Calculated properties

ilmenite CdTiO3 (01-12) (space group R-3), against: CdTe / band alignment (HSE06, as a correction to r²SCAN+rVV10) / barrier for electrons from CdTe by HSE06 1.48 eV / barrier for holes from CdTe by HSE06 1.59 eV / limiting barrier from CdTe by HSE06 1.48 eV